r2SCAN+rVV10 predicts that K3ZnIn3Br8 (R-3m) has a magnitude of the Zn quadrupole coupling constant of 0.358 MHz, a frequency of the uppermost Zn NQR line of 0.107 MHz, a main component Vzz of the EFG tensor at In of 2.69 ×10²¹ V/m², an asymmetry parameter of the electric field gradient at In of 0.65, a magnitude of the In quadrupole coupling constant of 50.2 MHz and a frequency of the uppermost In NQR line of 8.07 MHz.